Calculated properties

Calculations on MgHfRh4Zn2 (P4/mmm, #123) with PET-MAD-S 1.6 (machine-learned potential) yield an elastic constant C44 of 89.20 GPa, a Poisson's ratio (Hill average) of 0.281, a longitudinal speed of sound in a polycrystal of 5.168 km/s, a transverse speed of sound in a polycrystal of 2.854 km/s and an elastic Debye temperature of 388.4 K. Calculations on Co5CuAl4 (P4/mmm, #123) with PET-OMat-S (machine-learned potential) yield an elastic constant C44 of 138.9 GPa, a Poisson's ratio (Hill average) of 0.261, a longitudinal speed of sound in a polycrystal of 6.748 km/s, a transverse speed of sound in a polycrystal of 3.839 km/s and an elastic Debye temperature of 562.5 K.